{"formula": "TiSi2", "sg": "No. 225", "xc": "DFT (LDA)", "remark": "doubtful", "magnetization M [μB per atom]": 0.00}
{"formula": "NiAs-type MoN", "case": "-0.5% biaxial strain in the (0001) plane", "xc": "DFT-PBEsol", "a [Å]": 2.819, "length of lattice vector c [Å]": 5.658, "ρ [g/cm^3]": 9.382, "mean nearest-neighbor separation [Å]": 2.156, "distance from molybdenum to the closest atom in its first coordination shell [Å]": 2.156, "distance from Mo to its farthest first-shell neighbor [Å]": 2.156, "lab value": "unstrained MoN (hexagonal): density 9.2 g/cm³ (298 K)"}
{"formula": "WZrNa2Cl6", "sg": "No. 164", "xc": "DFT-PBE", "computed E_gap [eV]": 0.37}
{"formula": "Ni2CuO4", "sg": "No. 227", "case": "+1.6% biaxial strain in the (001) plane", "xc": "WC", "remark": "doubtful", "DOS near EF (about ±0.4 eV) [states/eV per atom]": 0.536, "spin polarization near the Fermi level [%]": 48.92}
{"formula": "VAuO2", "sg": "No. 166", "case": "spins ferromagnetic", "xc": "DFT-PBEsol", "remark": "doubtful: it includes the strain energy of another functional's geometry", "ΔHf [eV per atom]": -1.59}
{"formula": "SnMg2GeO6", "sg": "No. 146", "case": "+1.6% uniaxial strain along [1-100]", "xc": "DFT-PBEsol", "a [Å]": 5.186, "length of lattice vector c [Å]": 13.81, "ρ [g/cm^3]": 5.263, "mean nearest-neighbor separation [Å]": 1.958, "distance from germanium to the closest atom in its first coordination shell [Å]": 1.875, "distance from Ge to its farthest first-shell neighbor [Å]": 1.996}
{"formula": "ZrHfPbBaO6", "sg": "No. 47", "case": "-2% uniaxial strain along [010]", "xc": "HSE06@PBE", "computed minimum direct band gap [eV]": 4.786}
{"formula": "CrZrHfN3", "sg": "No. 156", "case": "+0.75% uniaxial strain along [1-100]", "xc": "DFT (r2SCAN)", "DOS near EF (about ±0.4 eV) [states/eV per atom]": 0.268, "maximum local spin moment [Bohr magnetons]": 2.321}
{"formula": "Sn2Ge3Se3Te2", "sg": "No. 160", "xc": "DFT-PBE", "ΔHf [eV per atom]": -0.30}
{"formula": "SnZrS3Se", "sg": "No. 156", "case": "-1.5% uniaxial strain along [1-100]", "xc": "PET-OMat-S+D3(BJ) (machine-learned potential)", "V/N [Å3/atom]": 22.6}
{"formula": "PbSi7C4Ge4", "sg": "No. 156", "xc": "GFN1-xTB (tight binding)", "DOS near EF (about ±0.4 eV) [states/eV per atom]": 0.302}
{"formula": "In2PAs", "sg": "No. 115", "case": "+1% biaxial strain in the (110) plane", "xc": "DFT-PBE", "ε⊥ (normal to the (110) plane) [%]": -1.099}